Formula  System  Theory  Remark  Si 2p3/2 core-electron binding energy shift (ΔCEBE) from Si attached to 2 H and 2 I in an isolated SiH2I2 molecule [eV]
a-Al2O3 (7.2 OH/nm²)  Si atom (bonded to 2 H and I, and to O of the surface) of intact adsorbed SiH2I2, coverage 0.90 × 10¹⁴ cm⁻²  HSE06 ΔSCF on r²SCAN+rVV10 geometries  not checked against measurements; one small patch, and a learned potential made the glass; the surface is metastable, as it has a lower form; partly dissociated, with a bond stretched by over 18%; a bond of the surface opens  -0.81